First-principles data

PBEsol on HSE06 geometries gives a Ga vacancy (charge +2; spin moment 1 μB; 3.4 Å into the GaN from the interface at the Ga face (0001) of GaN; nearest its centre are N at 0.7 Å, N at 1.7 Å and N at 1.8 Å) in a stack of Al2O3 on GaN(0001) (remark: atoms' shifts narrowly missed their lab check; one small model of the interface; the glass has partly ordered; includes a wider rearrangement of the stack; atoms move off their sites) a defect-induced initial-state Ga 2p binding-energy shift averaged over 2 atoms 3.0 Å from the defect center (higher-valued of 2 site types at that distance) of 0.71 eV, an initial-state Ga 2p binding-energy shift caused by the defect (one atom 3.2 Å from the defect's centre, the 5th highest in value of 5 sorts there) of -0.24 eV, an initial-state Ga 2p binding-energy shift caused by the defect (one atom 3.2 Å from the defect's centre, the 4th highest in value of 5 sorts there) of -0.16 eV, an initial-state Ga 2p core-level binding-energy shift from the defect, 2-atom mean at 3.2 Å from the defect's centre, sort ranked 3rd highest in value of 5 there of 0.32 eV, a defect-induced initial-state Ga 2p binding-energy shift for one atom 3.2 Å from the defect center (2nd highest value among 5 site types at that distance) of 0.47 eV and a defect-induced chemical shift of the gallium 2p binding energy (initial state, one atom, highest value among 5 environments at 3.2 Å from the defect centre) of 0.91 eV.
HSE06 hybrid DFT predicts that a substitutional Mg impurity at the B site complexed with a N-site vacancy (MgB–VN) in hexagonal boron nitride (at the measured lattice, charge +1, spin 1/2, about Cs symmetry, nucleus: B with 3 N at 1.42 to 1.47 Å, 1.42 Å from the atom with the most spin, mean of 2 alike) (remark: in a test radical the isotropic part was over 25% off the all-electron value) has an isotropic hyperfine parameter a for ¹¹B of 1.84 MHz and an axial part b of the boron-11 hyperfine tensor (where A∥ = a + 2b) of 4.66 MHz.
HSE06-D3(BJ)//r2SCAN+rVV10 gives the reaction Ga* + 3 F* + PMe3(g) → GaF3(PMe3)(g) at the added Ga atom (originally bonded to 6 F) on GaF3(01-12) with an extra GaF3 formula unit (periodic surface cell, 2.01 nm² in area) (remark: not checked against measurements) an overall reaction energy per atom removed of 0.70 eV.
PBEsol on r2SCAN geometries predicts that Sb on Ru's site in amorphous Ru50Ti50 (mean over sites) (remark: the same calculation in r2SCAN missed its lab check; a learned potential made the glass; some hops end in hardly any well; sites were chosen for an easy hop of the host's atom) has an activation energy offset from ruthenium self-diffusion by vacancy hopping (migration energy difference minus vacancy binding energy) of -0.67 eV.
r2SCAN meta-GGA predicts that a Ga atom (bonded to 4 O; 2.80 Å from the defect) at interstitial H (charge -1; as a hydroxyl; nearest metals Ga at 2.3 Å, Zn at 2.5 Å, Ga at 2.5 Å, Ga at 2.8 Å and Zn at 3.0 Å) in In-Ga-Zn oxide (amorphous, 1:1:2 metal atomic ratio) (remark: such values missed their lab check; a learned potential made the glass; metals trap two of the electrons, and in HSE06 such forms are almost never as stable as charge +1; includes a lasting rearrangement of the glass) has a ⁷¹Ga quadrupole coupling constant (C_Q) of -13.2 MHz and a quadrupolar asymmetry parameter ηQ of 0.88.
LAK on r2SCAN geometries predicts that an O atom (neighbours Ga at 1.90 Å (which has 5 O), Ga at 1.94 Å (5 O), Ga at 2.07 Å (5 O), In at 2.17 Å (5 O); 2.34 Å from the defect) at an O vacancy with one H 2.9 Å away (charge 0; as H on metal; the missing O was bonded to 3 In and 1 Ga; the metals nearest to the vacant site are In at 1.8 Å, In at 2.2 Å, Ga at 2.2 Å, In at 3.4 Å and In at 3.6 Å) in amorphous InGaZnO4 (remark: a learned potential made the glass; it may ionize in a larger cell; this form is never the stable one in HSE06) has a l = 0 component of the spin population in the atom's PAW augmentation sphere of 0.007 electrons and a spin-up minus spin-down p occupancy of the atom's PAW sphere of 0.048 electrons.
ωB97M-V//r2SCAN+rVV10 gives the reaction O-H* + O-AlMe(OiPr)* → (O)2Al(OiPr)* + CH4 (later ligand exchange; following O-H* + AlMe2(OiPr) → O-AlMe(OiPr)* + CH4; the grafted Al is bonded to one O and one OH of the surface) on hydroxyl-terminated α-Al2O3(0001), 15.3 bridging OH per nm² (slab model with a 1.37 nm² lateral cell) (remark: not checked against measurements) a ΔEr at the best site identified, products at infinite separation of -1.32 eV.
r2SCAN with half a core hole gives an O atom (of a hydroxyl; neighbours Zn at 1.94 Å (which has 4 O), Zn at 1.97 Å (4 O), Zn at 2.40 Å (4 O); H at 1.014 Å; 1.01 Å from the defect) at interstitial H (charge +1; as a hydroxyl; nearest metals Zn at 2.3 Å, Zn at 2.4 Å, Zn at 2.5 Å, Zn at 2.6 Å and Zn at 3.1 Å) in a-In-Zn-O (cation ratio In:Zn = 1:5) (broadening of 1 eV, energy axis shifted so the ZnO peak matches experiment) (remark: not checked against measurements; a learned potential made the glass) an O K-edge absorption cross section at the 1st of 2 peaks of 0.84 Mb and a maximum cross-section σ_max of O K-edge absorption peak 2 of 2 of 1.25 Mb.
PBE0-D3(BJ)//ωB97X-D3(BJ) predicts that the reaction of WH2Cl4 with H2 to form WH3Cl3 and HCl in the gas phase (remark: the same calculation in ωB97M-V missed its lab check on transition metals' reaction enthalpies) has a 298 K reaction enthalpy of 27.0 kJ/mol.
RPBE on r2SCAN geometries gives Cu migration by the interstitial mechanism in Pd2Si in P-62m (remark: not checked against measurements; the whole cell distorts, so it may depend on the cell's size; a lower path may be missing) an activation energy for migration within the (001) plane of 1.64 eV, an activation energy for migration in three dimensions of 2.83 eV and a formation energy of the highest transition state for Cu migration, referenced to bulk Cu of 1.91 eV.
transition-state theory with Eckart tunneling on ωB97M-V//ωB97X-D3(BJ) predicts that the gas-phase protolysis Pt(MeCp)(CH3)F2 + HF → Pt(MeCp)F3 + CH4 (remark: this method missed its lab check on rates) has a log10 of the bimolecular rate constant in cm³/(molecule·s) at 100 °C (high-pressure limit) of -36.5, a log10 of the bimolecular rate constant in cm³/(molecule·s) at 200 °C (high-pressure limit) of -31.6, a log10 of the bimolecular rate constant in cm³/(molecule·s) at 300 °C (high-pressure limit) of -28.3 and a log10 of the bimolecular rate constant in cm³/(molecule·s) at 400 °C (high-pressure limit) of -26.0.
HISS predicts that an O-site vacancy (VO) in ceria (cerium(IV) oxide) in Fm-3m, cubic (overall spin moment 0 μB when the defect charge is +2, 1 μB when it is +1) (remark: such values missed their lab check) has a vertical PL energy, conduction band electron captured by the defect at q = +2 of 0.29 eV, a vertical absorption energy for exciting an electron from the defect at charge +1 to the conduction band of 2.27 eV, a classical (Franck-Condon) emission energy for radiative hole capture at charge +1 of 2.01 eV and an E_abs for hole photoemission to the valence band from q = +2 (vertical) of 3.99 eV.
HSE06 hybrid DFT gives C on Si's site next to Ti on Si's site in beta-Si3N4 in P63/m (net spin 1 μB at charge +1 and 0 μB at charge 0, in a metastable form at charge +1) (remark: from an extrapolated curve; such values missed their lab check) a Franck–Condon shift dFC in charge state +1, from the geometry of charge state 0 of 0.67 eV and a HR factor, q = +1, starting at the q = 0 geometry of 10.
r2SCAN+rVV10 predicts that the reaction Mn(OiPr)2* → Mn vacancy + Mn(OiPr)2(g) at a top Mn atom (originally bonded to 5 Cl) on MnCl2(10-14) (1.58 nm² cell) (remark: not checked against measurements) has an energy cost of releasing the etch product from the surface into the gas phase of 3.52 eV.
r2SCAN meta-GGA predicts that Pt2Si (diplatinum silicide) in I4/mmm, tetragonal ([001] tensile deformation with full transverse and shear relaxation) has a deformation energy ΔE at 15% strain in tension of 159.9 meV atom⁻¹.
RPBE//rev-vdW-DF2 gives the reaction Cu(CH3CH(CH2)CH3)* + H* → Cu* + CH3CH(CH3)CH3* on Al/Cu-terminated θ-CuAl2(101) (remark: a bond is so stretched that an adsorbate may be little more than its pieces; the barrier may be far too high, as the path may not begin at the reactant's lowest pose; the path may not begin at the reactant's pose) an activation energy relative to the separately adsorbed reactants of 0.91 eV.